DFT results

formula, symmetry, theory, theoretical E_gap [eV]
La3CuSiS7, P63, r2SCAN meta-GGA, 2.03
ZrSeS2, "P2_1/m, No. 11", r²SCAN+rVV10, 0.87
Sr2Bi2O2S3, "C2/m, No. 12", r2SCAN meta-GGA, 1.79
CuU3O10, P-1, r2SCAN meta-GGA, 1.23